Computed values

With optB88-vdW//r2SCAN+rVV10, we obtain for the reaction aniline → NHPh* + H* (by N-H scission, opening one of the surface's Si-O bonds) on (101)-oriented α-cristobalite SiO₂ capped with 4.9 Cl atoms per nm² of surface (in-plane cell area 1.63 nm²) (remark: r2SCAN+rVV10 missed its lab check on barriers) an activation barrier (from the adsorbed state) of 1.71 eV and a transition-state energy (relative to the separated reactants) of 1.17 eV.